Simulation summary

Q: What does Boltzmann equation in r2SCAN+rVV10 give for Cl2 Hf1 (P6₃/mmc) (temperature: 300)?
A: The average lattice thermal conductivity at room temperature (r2SCAN, dispersion-corrected for layered and chain structures) is 47.2 W/m·K, the 300 K lattice thermal conductivity (LTC) in the lowest-κ direction from r2SCAN Boltzmann transport calculations is 1.62 W/m·K, the lattice thermal conductivity anisotropy ratio κ_max/κ_min at room temperature (BTE, r2SCAN) is 43.30, the mean relative phonon linewidth at room temperature (BTE, r2SCAN) is 0.32 % and the coherence fraction κC/(κP + κC) at room temperature from r2SCAN BTE calculations is 0.10 %.

Q: What does Boltzmann equation in r2SCAN+rVV10 give for S4 Se2 Si1 W2 (P3̄m1) (temperature: 300)?
A: The average lattice thermal conductivity at room temperature (r2SCAN, dispersion-corrected for layered and chain structures) is 44.8 W/m·K, the 300 K lattice thermal conductivity (LTC) in the lowest-κ direction from r2SCAN Boltzmann transport calculations is 0.86 W/m·K, the lattice thermal conductivity anisotropy ratio κ_max/κ_min at room temperature (BTE, r2SCAN) is 77.74, the mean relative phonon linewidth at room temperature (BTE, r2SCAN) is 0.40 % and the coherence fraction κC/(κP + κC) at room temperature from r2SCAN BTE calculations is 0.00 %.